Simulation summary

According to DD-r2SCAN, Ta in an interstitial position in β-silicon nitride (lowest-energy configuration for each charge state) (remark: the supercell may bias an open shell's anisotropy; not checked against measurements) has a biaxial strain coefficient of the formation energy ((001) plane, tensile strain positive) in charge state +2, Fermi energy at the valence-band maximum of -142 meV/% and a rate of change of formation energy with axial tensile strain, stress applied along [100] only, charge +2, electron chemical potential at the valence band maximum of -41 meV/%. At the r2SCAN level, Al-site Ir in alpha-aluminum oxide (lowest-energy configuration for each charge state) (remark: the supercell may bias an open shell's anisotropy; not checked against measurements) shows a biaxial strain coefficient of the formation energy ((001) plane, tensile strain positive) in charge state +2, Fermi energy at the valence-band maximum of -43 meV/%, a rate of change of the formation energy with uniaxial-stress tensile strain along [100], q = +2, Fermi energy at the valence band edge, lowest value over orientations of -28 meV/% and a formation energy change per unit tensile strain under [100] uniaxial stress, highest value over orientations, q = +2, EF at the valence band maximum of 7 meV/%. At the r2SCAN level, Ni on Zr's site in monoclinic ZrO2 (P21/c) (in its lowest form at each charge) (remark: the supercell may bias an open shell's anisotropy; not checked against measurements) shows a biaxial strain coefficient of the formation energy ((001) plane, tensile strain positive) in charge state -2, Fermi energy at the valence-band maximum of -21 meV/% and a rate of change of formation energy with axial tensile strain, stress applied along [100] only, charge -2, electron chemical potential at the valence band maximum of -82 meV/%. At the HSE06 level, Hf-site Mn in monoclinic hafnia (lowest-energy configuration for each charge state) (remark: the supercell may bias an open shell's anisotropy; not checked against measurements) shows a biaxial strain coefficient of the formation energy ((001) plane, tensile strain positive) in charge state -1, Fermi energy at the valence-band maximum of 11 meV/% and a rate of change of formation energy with axial tensile strain, stress applied along [100] only, charge -1, electron chemical potential at the valence band maximum of -36 meV/%.